Computed values

Q: What does DFT (r2SCAN) give for an O atom (bonded to 1 Ga and 2 Zn; 2.89 Å from the defect) at an O vacancy (charge 0; the missing O was bonded to 1 In and 3 Zn; nearest metals Zn at 1.6 Å, Zn at 1.8 Å, In at 1.9 Å, Zn at 2.5 Å and Ga at 3.3 Å) in non-crystalline InGaZnO4 (remark: not checked against measurements; a learned potential made the glass; with the core hole its sign may differ)?
A: The initial-state ΔBE(O 1s) vs. the O mean in the defect-free film is -0.20 eV and the O 1s BE shift (initial state only, same atom, defective minus pristine) is 0.14 eV.